First-principles data

formula  space group  case  theory  remark  result
one Mg atom on defect-free freestanding single-layer GaS  -  activated state for permeation through the membrane  r²SCAN+rVV10  -  distance from the sheet's mid-plane 0.08 Å; Bader charge of Mg 1.58 e; Hirshfeld moment of Mg 0.01 μB; net spin moment 0 μB; shortest Mg-S distance 2.37 Å; shortest Mg-Ga distance 2.65 Å
3C-SiC (F-43m) with Bi on 6.25% of the C sites (3.0×10²¹ cm⁻³)  -  periodic array of neutral dopants, at the undoped r2SCAN lattice, no spin-orbit coupling  TASK on r²SCAN geometries  not checked against measurements; the valence band edge is ill-defined  theoretical mean energy of the impurity band in the gap (above the valence band edge) 0.48 eV; theoretical bottom of the impurity band in the gap (above the valence band edge) 0.05 eV; theoretical top of the impurity band in the gap (above the valence band edge) 0.92 eV; filling of the impurity band in the gap 100 %; share on Bi of the impurity band in the gap 31 %; share on Bi's neighbors of the impurity band in the gap 15 %
gaseous VCl3(OtBu)  -  -  PBE0-D3(BJ)  -  shortest V-Cl distance (centre to ligand) 2.144 Å; longest V-Cl distance (centre to ligand) 2.160 Å; V-O distance (centre to ligand) 1.694 Å; intrinsic atomic orbital charge on the central V 1.26 e; Bader charge on the central V 1.97 e
otherwise bare AlN(0001) with a 2x2 array of Al adatoms  -  reaction NH3(g) → NH2* + H* (dissociative adsorption; NH2 goes to the Al rest atom and H to the Al adatom) at an adatom and the nearest rest atom (bare Al and bare Al), in-plane supercell area of 1.00 nm²  r²SCAN+rVV10  its k-points omit Γ, so the gap may be too wide  theoretical gap of the thin slab with its surface states (before the step) 1.51 eV; theoretical gap of the thin slab with its surface states (at the transition state) 1.41 eV; theoretical gap of the thin slab with its surface states (with the products adsorbed) 1.19 eV
alpha-cristobalite SiO<sub>2</sub> (101) surface, single silanol coverage 4.9 /nm²  -  reaction O-H* + P(NMe2)3 → O-P(NMe2)2* + HNMe2 (first ligand exchange), A = 1.63 nm² per surface cell  RPBE//r²SCAN+rVV10  not checked against measurements  adsorption energy before reaction (negative if bound) 0.08 eV; reaction energy (from the separated reactants to the separated products) -0.50 eV; reaction energy (from the separated reactants to the separated products, at the best site found) -0.41 eV; reaction energy (from the separated reactants to the adsorbed products, before desorption) -0.45 eV; desorption energy of the gaseous product -0.05 eV
Σ19 (532) symmetric tilt boundary about [-111] in RhAl with the CsCl structure  -  -  PBEsol  not checked against measurements  work of separation 3.41 J/m²
oxygen vacancy in amorphous In–Ga–Zn–O (In:Ga:Zn = 3:2:1)  -  sample #3 (174 atoms), Fermi level at the CBM, relative to ½O<sub>2</sub>  HSE06  a learned potential made the glass; not checked against measurements  formation energy at the most stable site (charge +2) 1.93 eV; formation energy at the most stable site (charge 0) 2.64 eV
cubic aluminum (Al)  Fm-3m  interstitial N paired with Cu substituting for Al, 108-site supercell, pair separation 3.38 Å, 2 common host neighbors, N coordinated by 4 Al  r2SCAN  not checked against measurements; may not be converged with the k-mesh  binding energy (positive if they attract) 0.023 eV